{"formula": "tetragonal Pb2BiVO6", "sg": "P4/mmm, #123", "case": "pressure: 3 GPa", "xc": "PBEsol", "remark": "not the ground state", "change in volume [%]": -2.313}
{"formula": "orthorhombic Li7Sn2", "sg": "Cmmm, #65", "case": "under uniaxial strain of +1.5% in the [010] direction, other dimensions fixed", "xc": "r2SCAN+rVV10", "computed band gap [eV]": 0.00}
{"formula": "YScO3", "sg": "P2/m", "case": "+0.5% biaxial strain in the (001) plane", "xc": "PET-OMAD-S+D3(BJ) (machine-learned potential)", "volume [Å³ per atom]": 11.9}
{"formula": "monoclinic Si6C5Ge", "sg": "Cm, #8", "xc": "PBE", "density of states within about 0.4 eV of the Fermi level [states/eV per atom]": 0.101}
{"formula": "cubic AsTe", "sg": "Fm-3m, #225", "case": "+1.6% [111] uniaxial strain", "xc": "PBE+D3", "remark": "doubtful", "density of states within about 0.2 eV of the Fermi level [states/eV per atom]": 0.561, "mean Fermi velocity [10⁵ m/s]": 14.46}
{"formula": "hexagonal NbMoN2", "sg": "P-6m2, #187", "xc": "r2SCAN", "volume [Å³ per atom]": 10.5}
{"formula": "GeSi3", "sg": "Pm", "case": "-4.5% biaxial strain in the (001) plane", "xc": "MACE-MPA-0 (machine-learned potential)", "energy relative to the unstrained cell [meV/atom]": 52.90, "mean in-plane stress, positive in tension [GPa]": -9.312}
{"formula": "orthorhombic Ag3CuSn2", "sg": "Immm, #71", "xc": "PET-OMAD-S (machine-learned potential)", "energy of formation [eV per atom]": 0.03}
{"formula": "HfWSi4", "sg": "Amm2", "xc": "PET-OMat-S (machine-learned potential)", "volume [Å³ per atom]": 15.2}
{"formula": "tetragonal Ta3W3N4", "sg": "P4mm, #99", "xc": "MACE-MPA-0 (machine-learned potential)", "elastic constant C44 [GPa]": 72.19, "Poisson's ratio (Hill average)": 0.352, "longitudinal speed of sound in a polycrystal [km/s]": 5.105, "transverse speed of sound in a polycrystal [km/s]": 2.437, "elastic Debye temperature [K]": 359.5}
{"formula": "10H-ZnS", "sg": "P63mc", "case": "+0.8% biaxial strain in the (10-10) plane", "xc": "PET-MAD-S 1.6 (machine-learned potential)", "energy relative to the unstrained cell [meV/atom]": 1.116, "mean in-plane stress, positive in tension [GPa]": 1.106}
{"formula": "orthorhombic ordered W0.5Mo0.5", "sg": "Cmmm, #65", "xc": "vdW-DF2", "volume [Å³ per atom]": 16.9}